Computed values

methylated amorphous SiO2 with 2.8 × 10¹⁴ Si-CH3/cm² and 1.4 × 10¹⁴ OH/cm² (SiOCH model), bis(ethylcyclopentadienyl)ruthenium adsorbed on a full inhibitor layer of acetic acid (bound by AcOH + OH* → C2H3O2* + H2O; 0.7 per nm²), cell footprint 1.45 nm², gas pressure set to 10 Pa by transition-state theory on optB88-vdW//r2SCAN+rVV10 (remark: not checked against measurements; one patch of a glass that a learned potential made; the slab may have a lower form; with estimated vibrations) => log10 of the equilibrium fractional coverage of the molecular (non-dissociated) precursor state at 250 °C, ignoring its reactions -6.1